DFT results

[HSE] BaSnBi2 (010) (space group Cmcm), 12.3 Å film: calculated band gap = 0.00 eV
[GGA-PBEsol] EuRhSi3 (100) (space group I4mm), 6.2 Å film: calculated band gap = 0.00 eV
[GGA-PBEsol] SrSn2Ge2, (11-20)-cut slab, about 10 Å thick (on the ordered crystal's own axes): calculated band gap = 0.00 eV
[HSE] ordered SrS0.8Se0.2 (100) (space group C2/m), 6.1 Å film: calculated band gap = 1.28 eV
[WC] RuCuGa2 (space group P4/mmm): calculated band gap = 0.00 eV
[HSEsol] Co2PtNi8 (space group C2/m), (100) surface, 18.4 Å film: calculated band gap = 0.00 eV
[HSE] Ir2Rh3Pt2 (space group P-1): calculated band gap = 0.00 eV
[DSH] Cs2ThIBr5 (space group I4mm): calculated band gap = 6.29 eV